gaseous Co(CO)(NO)(CNMe)⁺, doublet, cation of: carbonyl(methyl isocyanide)(nitrosyl)cobalt / ωB97X-D3(BJ) / Hirshfeld spin population on the nitrosyl ligand: -0.82 / Hirshfeld spin population on the methyl isocyanide ligand: 0.02
amorphous SiO2 surface with an OH density of 4.1 nm⁻², reaction O-H* + Ru(EtCp)2 → O-Ru(EtCp)* + EtCpH (Ru(EtCp)2 = bis(ethylcyclopentadienyl)ruthenium) at a full inhibitor layer of trimethoxy(phenyl)silane (bound by SiPh(OMe)3 + H* → SiC8H11O2* + CH4O; 2.1 per nm²), 1.45 nm² supercell / ωB97M-V//r²SCAN+rVV10 (remark: not checked against measurements; one patch of a glass that a learned potential made; the slab has a lower form) / energy of the transition state with respect to the separated reactants: 2.16 eV / activation energy from the adsorbed state: 3.04 eV / reaction energy from the separated reactants to the adsorbed products: 1.23 eV / net reaction energy with reactants and products at infinite separation: 1.85 eV